Simulation summary

When beta-BaP2O6 is calculated with DFT (r2SCAN), the electronic permittivity by r2SCAN is 2.66. We ran DFT (r2SCAN) on InAlS3 [#9] and found that its electronic permittivity by r2SCAN is 5.24. When Ge3SeS2 [#62] is calculated with DFT (r2SCAN), the electronic permittivity by r2SCAN is 9.90. When double perovskite Ba2ScNbO6 [Fm-3m] is calculated with DFT (r2SCAN), the electronic permittivity by r2SCAN is 4.76. We ran DFT (r2SCAN) on Ba2SmTaO6 [#12] and found that its electronic permittivity by r2SCAN is 4.31. We ran DFT (r2SCAN) on Sr4H4I3Br [Pmm2] and found that its electronic permittivity by r2SCAN is 4.00. When RaPoO3 [#161] is calculated with DFT (r2SCAN), the electronic permittivity by r2SCAN is 5.02. We ran DFT (r2SCAN) on KSn2Se4 [#8] and found that its electronic permittivity by r2SCAN is 5.74. In the lab, CuGaSe2 (I-42d) shows an electronic permittivity of 7.3 (chalcopyrite, from refractive index squared). When chalcopyrite CuGaSe2 [#122] is calculated with DFT (r2SCAN), the electronic permittivity by r2SCAN is 9.44. When PbFCl-type PbIF is calculated with DFT (r2SCAN), the electronic permittivity by r2SCAN is 5.47. We ran DFT (r2SCAN) on PbFCl-type LaSF and found that its electronic permittivity by r2SCAN is 5.20. When LiSrSb [#62] is calculated with DFT (r2SCAN), the electronic permittivity by r2SCAN is 8.54. When KCdGeAs2 [#2] is calculated with DFT (r2SCAN), the electronic permittivity by r2SCAN is 9.01. We ran DFT (r2SCAN) on KGeIF2 [P21/m] and found that its electronic permittivity by r2SCAN is 3.02. We ran DFT (r2SCAN) on NaInBr2 [#166] and found that its electronic permittivity by r2SCAN is 4.04. We ran DFT (r2SCAN) on Sr2ZnO2Cl2 [I4/mmm] and found that its electronic permittivity by r2SCAN is 3.54.